DFT results

Compound & Symmetry & System & expt. & Functional & Result \\
\hline
SiTe2 & C2/c & - & - & hybrid DFT (HSE06) & calculated least direct gap 1.41 eV \\
ThSiO4 & P21/c & - & density 7.2 g/cm³ (β, monazite type (huttonite), synthetic, from α-ThSiO4 at 1400 C) & DFT (r2SCAN) & density 7.21 g/cm³; energy above competing phases 13 meV/atom; cohesive energy 7.28 eV/atom \\
PdPtTe & P21/m & NSP calculation & - & r²SCAN+rVV10 & density 12.15 g/cm³; cohesive energy 4.48 eV/atom; states at Fermi level 0.457 per eV per atom \\
Sc3PtZn2 & P-3m1 & - & - & Ziman's formula (on r²SCAN's electron-phonon coupling, with PBEsol's spin-orbit correction) & rise of the phonon-limited resistivity with temperature at 300 K in r2SCAN, with any correction for spin-orbit coupling 0.351 % per K \\